Calculated properties

1. amorphous In-Ga-Zn oxide (In:Ga:Zn = 5:1:3), O atom (bonded to 3 In and 1 Zn; 2.96 Å from the defect) at interstitial H (charge -1; as a hydroxyl; nearest metals Zn at 2.4 Å, In at 2.5 Å, In at 2.6 Å, In at 2.9 Å and In at 3.1 Å): r2SCAN (remark: not checked against measurements; a learned potential made the glass; it may ionize in a larger cell; metals trap two of the electrons, and in HSE06 such forms are almost never as stable as charge +1; includes a lasting rearrangement of the glass; without the cell's charged background, about 0.2 eV higher per unit of positive charge; with the core hole its sign may differ) initial-state O 1s core-level binding energy shift relative to the O average in the defect-free film 0.11 eV, initial-state oxygen 1s core-electron binding energy minus that of the same atom without the defect 0.01 eV
2. wurtzite GaN, B–vacancy complex (B_Ga–V_Ga), spin magnetic moments of 2 and 1 μB in charge states -1 and -2, respectively: r2SCAN + one-dimensional multiphonon theory with HSE06 coupling (remark: such values missed their lab check badly, and real capture can be far faster) direct multiphonon electron capture cross-section at room temperature, charge state -1 2.3e-21 cm²